La$_4$Sc (I4/mmm), (110) facet, 7.7 Å slab / r2SCAN meta-GGA / density of states within about 0.2 eV of the Fermi level: 1.784 states/eV per atom
HfTi2AlN (Cmcm), (110) surface, 8.9 Å film / r2SCAN meta-GGA / density of states within about 0.2 eV of the Fermi level: 0.840 states/eV per atom
Ni$_2$AgSn (Ama2), (100) facet, 4.4 Å slab / r2SCAN+SOC / density of states within about 0.2 eV of the Fermi level: 0.698 states/eV per atom
HfZr3N4 (P4/mmm) / r2SCAN meta-GGA / density of states within about 0.2 eV of the Fermi level: 0.306 states/eV per atom
MgZrRuRh (F-43m), (110) surface, 8.9 Å film / r2SCAN meta-GGA / density of states within about 0.2 eV of the Fermi level: 0.691 states/eV per atom
KMnTe2 (I-4m2), (100) surface, 8.5 Å film / r2SCAN meta-GGA / density of states within about 0.2 eV of the Fermi level: 0.302 states/eV per atom / spin polarisation near the Fermi level: 56.56 % / largest spin moment on one atom: 4.327 μB
RhPdAs, (10$\bar{1}$0)-oriented slab, thickness ≈ 11 Å, indices referred to the ordered cell, Cu substituted for the outermost Pd / HISS / density of states within about 0.2 eV of the Fermi level: 0.220 states/eV per atom
HoAu$_2$In (Fm$\bar{3}$m) / DFT (PBEsol) / density of states within about 0.2 eV of the Fermi level: 2.094 states/eV per atom / mean Fermi velocity: 2.018 10⁵ m/s / spin polarisation near the Fermi level: -77.12 % / largest spin moment on one atom: 3.570 μB
MnFeAl (P4/nmm), (100) surface, 4.2 Å film / r2SCAN meta-GGA / density of states within about 0.2 eV of the Fermi level: 0.485 states/eV per atom / spin polarisation near the Fermi level: -4.45 % / largest spin moment on one atom: 4.055 μB
HfWSi, (100)-oriented slab, approx. thickness 10 Å, Ta instead of the outermost Hf / DFT-LDA / density of states within about 0.2 eV of the Fermi level: 0.670 states/eV per atom
V$_3$Mo$_2$Rh (P4/mmm), (101) facet, 5.7 Å slab / DFT-LDA / density of states within about 0.2 eV of the Fermi level: 1.254 states/eV per atom
Hf$_2$Ni$_4$ZnIn, (10$\bar{1}$0)-oriented slab, approx. thickness 7 Å, Pt instead of the outermost Ni / vdW-DF-cx / density of states within about 0.2 eV of the Fermi level: 0.743 states/eV per atom
VGa$_2$Al$_8$ (P$\bar{1}$), (001) facet, 13.9 Å slab / DFT (PBEsol) / density of states within about 0.2 eV of the Fermi level: 0.562 states/eV per atom
Ba$_2$NiGe (R3m), (11$\bar{2}$0) facet, 6.4 Å slab / mTASK / density of states within about 0.2 eV of the Fermi level: 0.976 states/eV per atom
Ca3Ag2Zn (P4/mmm), (101) surface, 3.4 Å film / DFT (PBEsol) (remark: doubtful) / density of states within about 0.2 eV of the Fermi level: 0.921 states/eV per atom
La6AlSb2 (P-62m) / r2SCAN meta-GGA / density of states within about 0.2 eV of the Fermi level: 1.217 states/eV per atom
Pd$_2$AsTe (P$\bar{6}$m2), (11$\bar{2}$0) facet, 6.0 Å slab / DFT (PBEsol) / density of states within about 0.2 eV of the Fermi level: 0.546 states/eV per atom
Nb$_4$Pt (Fmmm) / DFT (PBEsol) / density of states within about 0.2 eV of the Fermi level: 1.023 states/eV per atom / shear modulus (Hill average): 59.00 GPa / Young's modulus (Hill average): 161.4 GPa / Poisson's ratio (Hill average): 0.368 / longitudinal speed of sound in a polycrystal: 5.038 km/s / transverse speed of sound in a polycrystal: 2.305 km/s
Ra2AuO3, (001) film, about 13 Å thick (on the ordered crystal's own axes), with Sr for the outermost Ra / r2SCAN meta-GGA / density of states within about 0.2 eV of the Fermi level: 0.068 states/eV per atom
Ag$_8$Ga (I4/mmm) / SG4 / density of states within about 0.2 eV of the Fermi level: 0.279 states/eV per atom
Ti$_4$C$_2$PSe (P$\bar{6}$m2), (11$\bar{2}$0) facet, 8.0 Å slab / DFT-LDA / density of states within about 0.2 eV of the Fermi level: 0.476 states/eV per atom
Sc$_2$SnN (P6$_3$/mmc) / DFT (PBEsol) / density of states within about 0.2 eV of the Fermi level: 0.306 states/eV per atom
TiSnSb (Fddd), (010) facet, 12.1 Å slab / DFT-LDA / density of states within about 0.2 eV of the Fermi level: 0.718 states/eV per atom
Ti$_4$VN$_4$ (I4/m), (001) facet, 8.4 Å slab / TM / density of states within about 0.2 eV of the Fermi level: 0.490 states/eV per atom